Computed values

When TaAl3 (No. 139) (D022 structure, in tension along [101], other stresses relaxed) is calculated with DFT (PBEsol), the true tensile stress (at 1% tensile strain) is 2.55 GPa, the true tensile stress (at 2.5% tensile strain) is 6.02 GPa, the true tensile stress (at 5% tensile strain) is 10.9 GPa, the true tensile stress (at 7.5% tensile strain) is 14.7 GPa, the true tensile stress (at 10% tensile strain) is 17.3 GPa and the true tensile stress (at 12.5% tensile strain) is 18.8 GPa.
We ran DFT (r2SCAN) on an ordered substitutional alloy with Mn occupying 1/8 of the Ga sites in GaAs (No. 216) (neutral Ga7MnAs8 cell of symmetry F-43m, in tension along [111], other stresses relaxed) and found that its true tensile stress (at 1% tensile strain) is 1.15 GPa, its true tensile stress (at 2.5% tensile strain) is 2.74 GPa, its true tensile stress (at 5% tensile strain) is 5.30 GPa, its true tensile stress (at 7.5% tensile strain) is 7.67 GPa, its true tensile stress (at 10% tensile strain) is 9.81 GPa and its true tensile stress (at 12.5% tensile strain) is 11.5 GPa.
We ran DFT (r2SCAN) on BAs (F-43m) (under a constant hydrostatic tension of 2 GPa, in tension along [111], other stresses relaxed, stress and strain counted from the hydrostatic state) and found that its true tensile stress (at 1% tensile strain) is 3.21 GPa, its true tensile stress (at 2.5% tensile strain) is 7.69 GPa, its true tensile stress (at 5% tensile strain) is 14.2 GPa, its true tensile stress (at 7.5% tensile strain) is 19.5 GPa, its true tensile stress (at 10% tensile strain) is 23.3 GPa and its true tensile stress (at 12.5% tensile strain) is 25.6 GPa.
We ran DFT (r2SCAN) on an ordered alloy with As on 1 of 16 Mo sites in Mo (Im-3m) (neutral Mo15As cell of symmetry Pm-3m, in tension along [100], other stresses relaxed) and found that its true tensile stress (at 1% tensile strain) is 3.17 GPa, its true tensile stress (at 2.5% tensile strain) is 7.54 GPa, its true tensile stress (at 5% tensile strain) is 13.9 GPa, its true tensile stress (at 7.5% tensile strain) is 18.9 GPa, its true tensile stress (at 10% tensile strain) is 22.8 GPa and its true tensile stress (at 12.5% tensile strain) is 24.8 GPa.
We ran DFT (PBEsol) on ZrO2 (No. 29) (polar orthorhombic structure, axes b < c < a, in tension along [100], other stresses relaxed) and found that its true tensile stress (at 6.2% tensile strain) is 11.9 GPa, its true tensile stress (at 6.6% tensile strain) is 11.5 GPa, its true tensile stress (at 6.9% tensile strain) is 10.1 GPa and its true tensile stress (at 7.5% tensile strain) is -0.12 GPa.
When an ordered substitutional alloy with Pd occupying 1/16 of the Ru sites in Ru (No. 194) (neutral Ru15Pd cell of symmetry P-6m2, in tension along [0001], other stresses relaxed) is calculated with DFT (r2SCAN) (remark: run without spin, though a magnetic state lies lower at the highest stress), the true tensile stress (at 1% tensile strain) is 5.47 GPa, the true tensile stress (at 2.5% tensile strain) is 13.1 GPa, the true tensile stress (at 5% tensile strain) is 24.2 GPa, the true tensile stress (at 7.5% tensile strain) is 32.6 GPa, the true tensile stress (at 8.8% tensile strain) is 34.8 GPa and the true tensile stress (at 10% tensile strain) is 35.5 GPa.
When LiF (No. 225) (in tension along [110], other stresses relaxed) is calculated with DFT (r2SCAN), the true tensile stress (at 1% tensile strain) is 1.47 GPa, the true tensile stress (at 2.5% tensile strain) is 3.46 GPa, the true tensile stress (at 5% tensile strain) is 6.22 GPa, the true tensile stress (at 7.5% tensile strain) is 8.53 GPa, the true tensile stress (at 10% tensile strain) is 10.3 GPa and the true tensile stress (at 12.5% tensile strain) is 11.8 GPa.
When IrAl3 (No. 194) (Na3As-type structure, in tension along [10-10], other stresses relaxed) is calculated with RPBE, the true tensile stress (at 1% tensile strain) is 0.72 GPa, the true tensile stress (at 2.5% tensile strain) is 1.93 GPa, the true tensile stress (at 5% tensile strain) is 3.36 GPa, the true tensile stress (at 7.5% tensile strain) is 5.03 GPa, the true tensile stress (at 8.8% tensile strain) is 6.09 GPa and the true tensile stress (at 10% tensile strain) is 7.15 GPa.
When TiAl3 (No. 139) (D022 structure, in tension along [110], other stresses relaxed) is calculated with RPBE, the true tensile stress (at 1% tensile strain) is 2.35 GPa, the true tensile stress (at 2.5% tensile strain) is 5.45 GPa, the true tensile stress (at 5% tensile strain) is 9.68 GPa, the true tensile stress (at 7.5% tensile strain) is 12.9 GPa, the true tensile stress (at 10% tensile strain) is 15.3 GPa and the true tensile stress (at 12.5% tensile strain) is 16.9 GPa.
When W (No. 223) (A15 structure, in tension along [100], other stresses relaxed) is calculated with DFT (PBEsol) (remark: past the first instability in r2SCAN), the true tensile stress (at 15% tensile strain) is 42.5 GPa, the true tensile stress (at 17.5% tensile strain) is 45.0 GPa, the true tensile stress (at 20% tensile strain) is 46.7 GPa, the true tensile stress (at 22.5% tensile strain) is 47.9 GPa, the true tensile stress (at 25% tensile strain) is 48.7 GPa and the true tensile stress (at 27.5% tensile strain) is 49.2 GPa.
We ran DFT (r2SCAN) on Ti2N (No. 136) (anti-rutile-type structure, in tension along [100], other stresses relaxed) and found that its true tensile stress (at 1% tensile strain) is 1.59 GPa, its true tensile stress (at 2.5% tensile strain) is 4.22 GPa, its true tensile stress (at 5% tensile strain) is 8.99 GPa, its true tensile stress (at 7.5% tensile strain) is 13.8 GPa, its true tensile stress (at 10% tensile strain) is 18.1 GPa and its true tensile stress (at 12.5% tensile strain) is 21.9 GPa.
When Si2N2O (No. 36) (sinoite structure, axes c < b < a, in tension along [100], other stresses relaxed) is calculated with DFT (r2SCAN) (remark: past the first instability in r2SCAN), the true tensile stress (at 30% tensile strain) is 72.1 GPa, the true tensile stress (at 31.7% tensile strain) is 73.3 GPa, the true tensile stress (at 32.5% tensile strain) is 73.6 GPa and the true tensile stress (at 33.1% tensile strain) is 73.0 GPa.
When NbAl3 (No. 139) (D022 structure, under a constant hydrostatic pressure of 8 GPa, in tension along [100], other stresses relaxed, stress and strain counted from the hydrostatic state) is calculated with RPBE, the true tensile stress (at 1% tensile strain) is 2.28 GPa, the true tensile stress (at 2.5% tensile strain) is 5.63 GPa, the true tensile stress (at 5% tensile strain) is 11.0 GPa, the true tensile stress (at 7.5% tensile strain) is 15.9 GPa, the true tensile stress (at 10% tensile strain) is 20.1 GPa and the true tensile stress (at 12.5% tensile strain) is 23.2 GPa.
We ran DFT (r2SCAN) on SnO2 (P42/mnm) (rutile-type structure, in tension along [110], other stresses relaxed) and found that its true tensile stress (at 1% tensile strain) is 3.50 GPa, its true tensile stress (at 2.5% tensile strain) is 8.28 GPa, its true tensile stress (at 5% tensile strain) is 15.1 GPa and its true tensile stress (at 7.5% tensile strain) is 20.4 GPa.
When Ni3Al (No. 221) (L12 structure, in tension along [100], other stresses relaxed) is calculated with DFT (PBEsol), the true tensile stress (at 1% tensile strain) is 1.54 GPa, the true tensile stress (at 2.5% tensile strain) is 3.81 GPa, the true tensile stress (at 5% tensile strain) is 7.93 GPa, the true tensile stress (at 7.5% tensile strain) is 12.1 GPa and the true tensile stress (at 10% tensile strain) is 16.4 GPa.
When WC (No. 187) (WC-type structure, under a constant hydrostatic tension of 2 GPa, in tension along [0001], other stresses relaxed, stress and strain counted from the hydrostatic state) is calculated with RPBE (remark: past the first instability in r2SCAN), the true tensile stress (at 27.5% tensile strain) is 99.0 GPa, the true tensile stress (at 30% tensile strain) is 98.6 GPa, the true tensile stress (at 32.5% tensile strain) is 97.1 GPa and the true tensile stress (at 35% tensile strain) is 94.4 GPa.
We ran optB88-vdW on Sb2Te3 (No. 166) (tetradymite structure, in tension along [0001], other stresses relaxed) and found that its true tensile stress (at 1% tensile strain) is 0.23 GPa, its true tensile stress (at 2.5% tensile strain) is 0.54 GPa, its true tensile stress (at 5% tensile strain) is 0.92 GPa, its true tensile stress (at 7.5% tensile strain) is 1.16 GPa, its true tensile stress (at 8.8% tensile strain) is 1.22 GPa and its true tensile stress (at 10% tensile strain) is 1.26 GPa.
We ran DFT (r2SCAN) on SrF2 (Fm-3m) (fluorite-type structure, in tension along [111], other stresses relaxed) and found that its true tensile stress (at 1% tensile strain) is 0.84 GPa, its true tensile stress (at 2.5% tensile strain) is 2.05 GPa, its true tensile stress (at 5% tensile strain) is 3.85 GPa, its true tensile stress (at 7.5% tensile strain) is 5.28 GPa, its true tensile stress (at 10% tensile strain) is 6.29 GPa and its true tensile stress (at 12.5% tensile strain) is 6.91 GPa.
We ran RPBE on BaF2 (No. 225) (fluorite-type structure, in tension along [110], other stresses relaxed) and found that its true tensile stress (at 1% tensile strain) is 0.53 GPa, its true tensile stress (at 2.5% tensile strain) is 1.28 GPa, its true tensile stress (at 5% tensile strain) is 2.39 GPa, its true tensile stress (at 7.5% tensile strain) is 3.33 GPa, its true tensile stress (at 10% tensile strain) is 4.09 GPa and its true tensile stress (at 12.5% tensile strain) is 4.68 GPa.
When CdSe (No. 186) (wurtzite structure, in tension along [2-1-10], other stresses relaxed) is calculated with DFT (r2SCAN), the true tensile stress (at 1% tensile strain) is 0.42 GPa, the true tensile stress (at 2.5% tensile strain) is 1.03 GPa, the true tensile stress (at 5% tensile strain) is 1.95 GPa, the true tensile stress (at 7.5% tensile strain) is 2.76 GPa, the true tensile stress (at 10% tensile strain) is 3.47 GPa and the true tensile stress (at 12.5% tensile strain) is 4.08 GPa.
When RuSi (No. 221) (in uniaxial strain normal to (111), lateral lattice held) is calculated with DFT (r2SCAN) (remark: past the first instability in r2SCAN), the true tensile stress (at 45% tensile strain) is 33.6 GPa, the true tensile stress (at 48% tensile strain) is 33.6 GPa, the true tensile stress (at 51% tensile strain) is 33.7 GPa, the true tensile stress (at 54% tensile strain) is 33.7 GPa, the true tensile stress (at 57% tensile strain) is 33.7 GPa and the true tensile stress (at 60% tensile strain) is 33.7 GPa.
We ran DFT (r2SCAN) on ZnTe (No. 216) (in tension along [110], other stresses relaxed) and found that its true tensile stress (at 1% tensile strain) is 0.68 GPa, its true tensile stress (at 2.5% tensile strain) is 1.60 GPa, its true tensile stress (at 5% tensile strain) is 2.99 GPa, its true tensile stress (at 7.5% tensile strain) is 4.18 GPa, its true tensile stress (at 10% tensile strain) is 5.19 GPa and its true tensile stress (at 12.5% tensile strain) is 5.96 GPa.
When VN (No. 225) (in tension along [110], other stresses relaxed) is calculated with RPBE (remark: in r2SCAN the structure is unstable, or nearly so, even before it's strained), the true tensile stress (at 45% tensile strain) is 46.5 GPa.
When RuO2 (P42/mnm) (rutile-type structure, in tension along [100], other stresses relaxed) is calculated with RPBE, the true tensile stress (at 1% tensile strain) is 1.14 GPa, the true tensile stress (at 2.5% tensile strain) is 3.04 GPa, the true tensile stress (at 5% tensile strain) is 6.55 GPa, the true tensile stress (at 7.5% tensile strain) is 10.6 GPa, the true tensile stress (at 10% tensile strain) is 15.1 GPa and the true tensile stress (at 12.5% tensile strain) is 19.8 GPa.
We ran DFT (r2SCAN) on CeO2 (No. 225) (fluorite-type structure, in tension along [100], other stresses relaxed) (remark: run without spin, though a magnetic state lies lower at the highest stress; past the first instability in r2SCAN) and found that its true tensile stress (at 52.5% tensile strain) is 76.6 GPa, its true tensile stress (at 55% tensile strain) is 76.1 GPa and its true tensile stress (at 57.5% tensile strain) is 75.2 GPa.
When MoP (No. 187) (WC-type structure, in tension along [0001], other stresses relaxed) is calculated with RPBE, the true tensile stress (at 1% tensile strain) is 3.69 GPa, the true tensile stress (at 2.5% tensile strain) is 9.01 GPa, the true tensile stress (at 5% tensile strain) is 17.1 GPa, the true tensile stress (at 7.5% tensile strain) is 23.3 GPa, the true tensile stress (at 10% tensile strain) is 26.3 GPa and the true tensile stress (at 12.5% tensile strain) is 28.5 GPa.
We ran DFT (r2SCAN) on SiC (No. 186) (6H polytype, in tension along [2-1-10], other stresses relaxed) and found that its true tensile stress (at 30% tensile strain) is 59.0 GPa, its true tensile stress (at 32.5% tensile strain) is 58.6 GPa, its true tensile stress (at 35% tensile strain) is 58.0 GPa and its true tensile stress (at 37.5% tensile strain) is 57.0 GPa.
We ran DFT (PBEsol) on Mo5Si3 (No. 140) (W5Si3-type structure, in tension along [001], other stresses relaxed) (remark: past the first instability in r2SCAN) and found that its true tensile stress (at 40% tensile strain) is 31.5 GPa, its true tensile stress (at 42.5% tensile strain) is 31.1 GPa and its true tensile stress (at 45% tensile strain) is 30.4 GPa.
When an ordered substitutional alloy with Zr occupying 1/8 of the Ti sites in TiN (No. 225) (neutral Ti7ZrN8 cell of symmetry Fm-3m, in tension along [100], other stresses relaxed) is calculated with DFT (r2SCAN), the true tensile stress (at 1% tensile strain) is 5.09 GPa, the true tensile stress (at 2.5% tensile strain) is 11.7 GPa, the true tensile stress (at 5% tensile strain) is 20.6 GPa, the true tensile stress (at 7.5% tensile strain) is 26.9 GPa, the true tensile stress (at 10% tensile strain) is 30.9 GPa and the true tensile stress (at 12.5% tensile strain) is 32.5 GPa.
When Co (No. 194) (in tension along [0001], other stresses relaxed) is calculated with RPBE, the true tensile stress (at 1% tensile strain) is 3.18 GPa, the true tensile stress (at 2.5% tensile strain) is 7.57 GPa, the true tensile stress (at 5% tensile strain) is 13.9 GPa, the true tensile stress (at 7.5% tensile strain) is 19.1 GPa and the true tensile stress (at 10% tensile strain) is 23.4 GPa.
When RhAl (Pm-3m) (in tension along [110], other stresses relaxed) is calculated with DFT (r2SCAN) (remark: past the first instability in r2SCAN), the true tensile stress (at 10% tensile strain) is 23.6 GPa, the true tensile stress (at 12.5% tensile strain) is 27.3 GPa, the true tensile stress (at 15% tensile strain) is 30.1 GPa, the true tensile stress (at 17.5% tensile strain) is 32.0 GPa, the true tensile stress (at 20% tensile strain) is 33.3 GPa and the true tensile stress (at 22.5% tensile strain) is 34.0 GPa.
We ran DFT (PBEsol) on NbSi2 (No. 180) (C40 structure, in tension along [10-10], other stresses relaxed) and found that its true tensile stress (at 15% tensile strain) is 26.6 GPa, its true tensile stress (at 16.4% tensile strain) is 26.8 GPa, its true tensile stress (at 17.5% tensile strain) is 26.5 GPa, its true tensile stress (at 18.8% tensile strain) is 26.0 GPa and its true tensile stress (at 20% tensile strain) is 25.2 GPa.